PBE+D3(BJ) run on InGa3Te4 in P3m1, +1% biaxial strain in the (0001) plane finished: unit-cell edge length a = 4.165 Å, length of lattice vector c = 16.81 Å, mass density = 5.487 g/cm³, ⟨dNN⟩ = 2.634 Å, shortest bond length from Ga to its first coordination sphere = 2.454 Å, maximum distance from Ga to its first-shell neighbors = 2.710 Å
DFT (PBEsol) run on tetragonal Fe3Co2 in No. 139 finished: unit-cell edge length a = 2.798 Å, length of lattice vector c = 14.04 Å, mass density = 8.623 g/cm³, ⟨dNN⟩ = 2.423 Å, shortest bond length from Co to its first coordination sphere = 2.421 Å, maximum distance from Co to its first-shell neighbors = 2.425 Å
DFT (PBEsol) run on Ga5P2As3 in R3m, +0.75% uniaxial strain along [11-20] finished: unit-cell edge length a = 3.939 Å, length of lattice vector c = 48.19 Å, mass density = 4.864 g/cm³, ⟨dNN⟩ = 2.392 Å, shortest bond length from Ga to its first coordination sphere = 2.356 Å, maximum distance from Ga to its first-shell neighbors = 2.451 Å
rev-vdW-DF2 run on trigonal WMoTe4 in No. 164, (0001) biaxial strain, ε = +0.8% finished: unit-cell edge length a = 3.563 Å, length of lattice vector c = 28.06 Å, mass density = 8.506 g/cm³, ⟨dNN⟩ = 2.739 Å, shortest bond length from W to its first coordination sphere = 2.741 Å, maximum distance from W to its first-shell neighbors = 2.742 Å
r2SCAN meta-GGA run on tetragonal IrRh2Sn in No. 139, uniaxial strain ε = +2.4% along [001] finished: unit-cell edge length a = 3.955 Å, length of lattice vector c = 7.879 Å, mass density = 13.92 g/cm³, ⟨dNN⟩ = 2.791 Å, shortest bond length from Rh to its first coordination sphere = 2.791 Å, maximum distance from Rh to its first-shell neighbors = 2.797 Å
DFT (PBEsol) run on trigonal Al3As2Sb in No. 156, uniaxial strain ε = -1.5% along [0001] finished: unit-cell edge length a = 4.145 Å, length of lattice vector c = 9.987 Å, mass density = 3.940 g/cm³, ⟨dNN⟩ = 2.480 Å, shortest bond length from As to its first coordination sphere = 2.445 Å, maximum distance from As to its first-shell neighbors = 2.503 Å
DFT (PBE) run on trigonal GeSi7C8 in No. 156 finished: unit-cell edge length a = 3.114 Å, length of lattice vector c = 20.39 Å, mass density = 3.543 g/cm³, ⟨dNN⟩ = 1.901 Å
DFT (PBE) run on trigonal TaWC in No. 156 finished: unit-cell edge length a = 3.100 Å, length of lattice vector c = 4.781 Å, mass density = 15.73 g/cm³, ⟨dNN⟩ = 2.151 Å